{"compound": "Pt interface diffusion at the Cu(111) ∥ TaN(0001) CSL interface (WC-type TaN, Ta termination)", "system": "4:3 heterointerface supercell, azimuthal angle 30°, misfit strain of -0.6% and -0.6% accommodated in TaN", "method": "PBEsol", "remark": "the same calculation in r2SCAN missed its lab check; an idealized interface; may depend on the cell's width", "vacancy-mediated migration barrier of substitutional Pt on Cu sites along [-101], as an Pt–vacancy pair [eV]": 0.93, "vacancy-mediated migration barrier of substitutional Pt on Cu sites along [1-21], as an Pt–vacancy pair [eV]": 0.93}